Zn4SSeTe2 [Cm], +3% uniaxial strain along [010] by PET-OMat-S (machine-learned potential) -> lowest zone-center optical phonon frequency (negative if imaginary) 45.25 cm⁻¹
ZrRu₂Zn [P4/mmm] by SevenNet-0 (machine-learned potential) -> lowest zone-center optical phonon frequency (negative if imaginary) 67.01 cm⁻¹
Ca₃AlO [Pm3̄m], [110] axis strained by +1%, remaining dimensions unchanged by r2SCAN -> lowest zone-center optical phonon frequency (negative if imaginary) 147.5 cm⁻¹
ordered In₀.₄Al₀.₆Sb [Imm2] by PBEsol -> lowest zone-center optical phonon frequency (negative if imaginary) 37.97 cm⁻¹